## α-cristobalite SiO2(101) with 4.9 single silanols per nm², reaction O-H* + VCl4 → O-VCl3* + HCl (first ligand exchange), 1.63 nm² cell
transition-state theory on RPBE//r²SCAN+rVV10 results
remark: r2SCAN+rVV10 missed its lab check on barriers
log10 of the rate of crossing the barrier in s⁻¹ (from the gas at 1 Torr, per free site, 100 °C): -12.3
log10 of the rate of crossing the barrier in s⁻¹ (from the gas at 1 Torr, per free site, 200 °C): -9.8
log10 of the rate of crossing the barrier in s⁻¹ (from the gas at 1 Torr, per free site, 300 °C): -8.1
log10 of the rate of crossing the barrier in s⁻¹ (from the gas at 1 Torr, per free site, 400 °C): -6.8